Calculations on the reaction Si-CH3 + H2 → Si-H + CH4 of one molecule with one Si-CH3 bond in hydrogenated amorphous silicon carbonitride (a-SiCN:H, 39 at.% H, Si36N22C28H54 cell) (at a representative 1.88 Å Si–C bond, with the attacked Si coordinated by 4 C, and the leaving C by 3 H and 1 Si at 107°, 113° and 115° to that bond) with r²SCAN+rVV10 (remark: the glass is a bond-switching model) yield a change in zero-point energy on forming the prereaction complex from the gas-phase molecule and the empty glass of 0.03 eV and a zero-point energy correction to the energy of reaction (from the gas-phase molecule and the empty glass, with the by-product released as free gas) of 0.17 eV.